At the r²SCAN level, an interstitial O2 molecule in amorphous In-Ga oxide (In:Ga = 3:1) (at a site beside a void where it rests at charge 0 as a triplet O2 molecule, with O bonded to no metal, and O bonded to no metal) (remark: a learned potential made the glass; not checked against measurements, and a related check on crystals missed; one site in one model) shows a (2-/0) thermodynamic transition level below the conduction band edge of 0.16 eV, a (-/0) thermodynamic transition level below the conduction band edge of 0.20 eV and a (2-/-) thermodynamic transition level below the conduction band edge of 0.12 eV.
At the DD-PBE0 level, self-trapped holes (a peroxide at charge +2) in amorphous In-Ga oxide (In:Ga = 1:5) (in the few-Å vicinity of a VBM O atom, initially threefold coordinated (Ga 1.85 Å, Ga 1.90 Å, In 2.23 Å)) (remark: a learned potential made the glass; not checked against measurements, and a related check on crystals missed; a single hole may be bound too weakly; one site in one model) shows a (+/2+) thermodynamic transition level below the conduction band edge of 2.46 eV, a donor ionization energy (0/+) of 3.12 eV, a (+/2+) thermodynamic transition level above the valence band edge of 1.99 eV and a (0/+) thermodynamic transition level above the valence band edge of 1.33 eV.
At the HSE level, gadolinium incorporated on the molybdenum sublattice in 2H-MoS2 (space group P63/mmc, hexagonal) (remark: not converged with the cell's size; not checked against measurements; 4f levels left out) shows a (2-/-) thermodynamic transition level below the conduction band edge of 0.50 eV.
According to r²SCAN, O_i defect in amorphous In-Ga-Zn oxide, cation ratio In:Ga:Zn = 3:2:1 (site in which it sits as a peroxide ion with charge 0, the two O atoms having In neighbours at 2.11, 2.34, 2.56 Å and at 2.17, 2.26, 2.31 Å respectively) (remark: a learned potential made the glass; not checked against measurements, and a related check on crystals missed; a single hole may be bound too weakly; one site in one model; a lower form exists; includes a lasting rearrangement of the glass) has a (2-/-) thermodynamic transition level below the conduction band edge of 0.84 eV and a (2-/-) thermodynamic transition level above the valence band edge of 0.61 eV.